| formula | symmetry | system | functional | result |
|---|---|---|---|---|
| PtSeBr | C2/m | - | TPSSh | calculated smallest direct gap 1.945 eV |
| BaSrCa4P2Bi2 | I4mm | - | HSE06 | calculated smallest direct gap 1.599 eV |
| In2Al3As3P2 | Imm2 | - | HSE06 | calculated smallest direct gap 1.910 eV |
| Pt1 S1 Se1 | P63mc, #186 | using the HfSSe cell parameters | SCAN+rVV10 | calculated smallest direct gap 1.382 eV |
| tetragonal barium tungsten oxide | - | -2.25% (001) biaxial strain, out-of-plane dimension fixed | HSE06@PBE | calculated smallest direct gap 6.587 eV |
| Cs1 Se3 | P-1, #2 | - | HSE06 | calculated smallest direct gap 1.861 eV |
| S1 Te2 Zn3 | P3m1, #156 | +0.5% uniaxial strain parallel to [1-100] | HSE06 | calculated smallest direct gap 1.199 eV; hole mass (harmonic mean over directions) 0.338 m_e; energy relative to the unstrained cell 0.111 meV/atom; uniaxial stress, positive in tension 0.332 GPa |
| C14H10N4O4 | P-1 | at 2 GPa | DD-r²SCANH | calculated smallest direct gap 6.096 eV |
| LiSc2BiO6 | R3 | -1.5% biaxial strain in the (0001) plane | HSE06 | calculated smallest direct gap 4.119 eV; energy relative to the unstrained cell 4.922 meV/atom; mean in-plane stress, positive in tension -4.482 GPa |
| Na2 P1 Rb1 | Pmmn, #59 | - | HSE06 | calculated smallest direct gap 0.843 eV |
| B1 Ga4 P5 | R3m, #160 | P = 9 GPa | AK13 | calculated smallest direct gap 1.140 eV |
| Cd6 Hf1 O8 | Fm-3m, #225 | P = 2 GPa | HSE06 | calculated smallest direct gap 1.585 eV |